HSE06 run on ZrSnS2Se2 [C2], 1 + 1 superlattice finished: calculated band gap = 1.93 eV